Simulation summary

ZrCu (space group Pm-3m) by PW91 -> volume per atom 17.3 Å3/atom
CuTi (space group P-6m2, hexagonal) by RPBE -> lowest zone-center optical phonon frequency (negative if imaginary) 115.5 cm⁻¹